F replacing O next to interstitial H (F(O)–Hᵢ) in monoclinic HfO₂ (charge -2, on the O site with 4 Hf at 2.14 to 2.25 Å, atom: O with 4 Hf at 2.10 to 2.33 Å and 1 F at 2.47 Å, 2.2 Å from the defect) was studied in r2SCAN ΔSCF (remark: such values missed their lab check), where its O 1s binding energy shift with respect to the corresponding site in the pristine bulk equals -0.74 eV, its O 1s core-level binding energy shift relative to the average over O sites in the perfect crystal equals -0.49 eV, its initial-state contribution to the O 1s core-level shift relative to the same site in the perfect crystal equals -0.70 eV and its final-state relaxation contribution to the O 1s BE shift from the perfect-lattice value at the same site equals -0.04 eV. Within LAK on r2SCAN geometries, an In atom (bonded to 5 O; 3.64 Å from the defect) at interstitial H (charge -1; as a hydroxyl; nearest metals In at 2.3 Å, Zn at 2.4 Å, Zn at 2.6 Å, In at 2.7 Å and Zn at 2.7 Å) in amorphous indium zinc oxide with an atomic In:Zn ratio of 1:3 (remark: such values missed their lab check, which had only other elements; a learned potential made the glass; it may ionize in a larger cell; metals trap two of the electrons, and in HSE06 such forms are almost never as stable as charge +1) is found to have a ¹¹⁵In NMR quadrupolar coupling parameter C_Q of 178 MHz. Within LC-ωPBE-D3(BJ)/SMD//B3LYP-D4, Si–O bond cleavage in Si(NHSiH₃)(OSiH₃)(OH)-OSiH₃ (silicon oxynitride cluster model) via acid hydrolysis with H₃O⁺ in water (3 additional explicit water molecules, 1 M etchant, associative mechanism) (remark: this method missed its lab check; in ωB97M-V/SMD it lies below a neighboring minimum, so is no barrier from that side) is found to have a ΔG of TS2 vs. separated reactants (H transfer, 25 °C) of 36.4 kJ/mol. the initial complex formed between CuI and SiH₂Cl₂ in the gas phase before the oxidative-addition step that yields Cu(SiH₂Cl)ClI (singlet state) was studied in r2SCAN-D4//ωB97X-D3(BJ) (remark: not checked against measurements), where its H_rel (298 K, separated reactants as zero) equals -95.5 kJ/mol. An O atom (bonded to 2 Ga and 2 Zn; 2.80 Å from the defect) at an O vacancy holding one H (charge +1; as H on metal; the missing O was bonded to 1 In, 1 Ga and 2 Zn; nearest metals Zn at 2.1 Å, Ga at 2.1 Å, In at 2.1 Å, Zn at 2.3 Å and Zn at 3.3 Å) in InGaZnO₄ in the amorphous phase was studied in r2SCAN meta-GGA (remark: not checked against measurements; a learned potential made the glass; without the cell's charged background, about 0.2 eV higher per unit of positive charge; with the core hole its sign may differ), where its initial-state O 1s core-level binding energy shift relative to the O average in the defect-free film equals 0.15 eV and its O 1s binding energy shift in the initial-state approximation, relative to the same atom without the defect equals -0.02 eV. C_Ga at the (111) intrinsic stacking fault in As1 Ga1 in F-43m (charge state +1, relative to its bulk site on the lower-energy side of the polar fault) was studied in PBEsol on rescaled r2SCAN geometries (VASP) (remark: not checked against measurements; uncertain by about 0.005 eV from the potential step across the fault), where its site energy ΔE in a hexagonal (h) stacking environment, 0.4 Å from the centre of the planar defect towards the cation-terminated face equals -0.002 eV, its relative defect energy ΔE at a hexagonal (h) site 2.9 Å from the fault mid-plane towards the anion-polar face equals 0.050 eV and its site energy ΔE in a cubic stacking environment, 3.7 Å from the centre of the planar defect towards the cation-terminated face equals -0.028 eV. A surface Mg atom (bonded to 5 O, and to N of the adsorbate; 0.2 Å above the adsorbate-free surface's top heavy atom; one of 3 alike) beside intact adsorbed ZrCp(NMe2)3 on bare MgO(100) (coverage 0.71 per nm²) was studied in HSE06 ΔSCF on r2SCAN+rVV10 geometries (remark: its lab check passed, but had no case like this; its calibration, in a metal, may not carry over; a bond of the surface opens), where its Mg 2p3/2 core-level binding energy (CLBE, from the surface's pre-adsorption vacuum level, aligned to one measured peak) equals 53.67 eV. Within r2SCAN+rVV10, CoCp(CO)2 adsorbed on bare AlN(10-10) (coverage 1.08 per nm², intact) is found to have a shortest interfacial Co-Al bond, adsorbate Co to substrate Al of 2.73 Å, a shortest interfacial O-Al bond, adsorbate O to substrate Al of 1.90 Å, a shortest interfacial C-N bond, adsorbate C to substrate N of 1.37 Å, a maximum adsorption-induced Co–C bond length change of 0.185 Å, a maximum adsorption-induced C–O bond length change of 0.153 Å and a largest C-C bond length change upon adsorption of 0.022 Å. Within r2SCAN with half a core hole, an O atom (of a hydroxyl; neighbours Zn at 2.06 Å (which has 4 O), In at 2.28 Å (6 O), In at 2.29 Å (6 O); H at 0.972 Å; 0.97 Å from the defect) at interstitial H (charge +1; as a hydroxyl; nearest metals Zn at 2.5 Å, In at 2.6 Å, In at 2.6 Å, Zn at 2.6 Å and Zn at 2.9 Å) in amorphous indium zinc oxide with an atomic In:Zn ratio of 1:1 (broadening of 1 eV, energy axis shifted so the ZnO peak matches experiment) (remark: not checked against measurements; a learned potential made the glass; includes a lasting rearrangement of the glass) is found to have a X-ray absorption cross-section σ at O K-edge peak 1 of 2 of 1.07 Mb and an O K-edge XANES peak height (absolute cross section, 2nd of 2 peaks) of 1.30 Mb. Within r2SCAN meta-GGA, an O atom (bonded to 1 Ga and 2 Zn; 3.25 Å from the defect) at interstitial H (charge -1; as H on metal; nearest metals Zn at 1.7 Å, Zn at 2.1 Å, Ga at 2.5 Å, In at 3.2 Å and Zn at 3.4 Å) in non-crystalline In–Ga–Zn oxide with [In]:[Ga]:[Zn] = 1:3:2 (remark: not checked against measurements; a learned potential made the glass; usually not the lowest form at this charge; without the cell's charged background, about 0.2 eV higher per unit of positive charge; with the core hole its sign may differ) is found to have an initial-state O 1s core-level binding energy shift relative to the O average in the defect-free film of -0.30 eV and an O 1s binding energy shift in the initial-state approximation, relative to the same atom without the defect of -0.17 eV. a single Pt adatom on clean InP(110) was studied in rev-vdW-DF2 (remark: the same calculation in r2SCAN+rVV10 missed its lab check on barriers; the adatom is metastable, as it's lower once it enters or rearranges the surface; it may sink or react before it hops), where its hopping diffusion barrier E_hop along the lowest-barrier direction equals 0.652 eV and its hopping diffusion barrier along the second easiest direction equals 1.132 eV. Within RPBE//rev-vdW-DF2, the reaction MoH2(cyclo[C(CHCH3)CHCHCHCH])(EtCp)* → MoH2(EtCp)* + cyclo[C(CHCH3)CHCHCHCH]* on Mo(110) is found to have an E_a from the adsorbed reactant of 0.10 eV. Within transition-state theory on optB88-vdW//r2SCAN+rVV10, the reaction [C6H6N]* + Hf(NMe2)4 → NMe2* + [C6H6N]Hf(NMe2)3 (Hf(NMe2)4 = tetrakis(dimethylamido)hafnium) at a full inhibitor layer of aniline (bound by aniline → C6H6N* + ½ H2; 4.3 per nm²) on clean (110) surface of NiAl (cell footprint 0.92 nm², gas pressure set to 10 Pa) (remark: not checked against measurements; an inhibitor lifts off the surface, over an unknown barrier; from a constrained structure, not a true saddle; its electronic state is in doubt; with estimated vibrations) is found to have a lg(k/s⁻¹) for the reaction starting from the adsorbed state, 250 °C of -35.9. a Ga vacancy with added H near the interface of amorphous SiO2 on amorphous InGaZnO4 (model 2) (2.4 Å from interface 1 on the amorphous InGaZnO₄ side) was studied in HISS (remark: one site in one model; the defect moves or rebonds away from this site; includes a wider rearrangement of the stack; the same calculation in HSE06 missed its lab check), where its thermodynamic transition level ε(+2/0) relative to the valence band maximum of amorphous InGaZnO₄ equals 2.05 eV and its thermodynamic transition level ε(0/-2) relative to the valence band maximum of amorphous InGaZnO₄ equals 2.34 eV. the reaction Co(iPr-amd)2* → Co(iPr-amd)* + iPr-amd* on Al/Co-terminated CoAl(110) (iPr-amd: N,N'-diisopropylacetamidinate) was studied in rev-vdW-DF2 (remark: this method puts whole depositions too far uphill; the program warned about an electronic state), where its reaction energy at infinite separation of the adsorbed species equals -1.31 eV. Within PBE0-D3(BJ)/SMD//B3LYP-D4 with 12 explicit outer waters, the aqueous equilibrium [TeO(OH)5]⁻ + C6H6O2 ⇌ [TeO(C6H4O2)(OH)3]⁻ + 2 H2O (ligand, in any protonation state: catecholate) (remark: not checked against measurements, and ωB97M-V/SMD's mean absolute error on binding constants is 1.8 log units) is found to have a log K at 25 °C of 5.0.